DFT results

We ran HSE06-D3(BJ)//r²SCAN+rVV10 on the etch step (*O)2TiF2 + HCl(g) → (*O)TiClF2 + *OH (HCl breaking the Ti-O back bond; once the site has reacted with 1 HF; Ti in place of the reacting Si atom; the site also has a dative bond to *OH) on α-cristobalite SiO2(101) with 4.9 single silanols per nm² (1.63 nm² cell) (remark: r2SCAN+rVV10 missed its lab check on barriers) and found that its ΔE‡ relative to the adsorbed reactants is 0.59 eV, its ΔE_TS vs. isolated reactants is 0.25 eV and its reverse energy barrier ΔE‡ relative to an intermediate is 0.35 eV.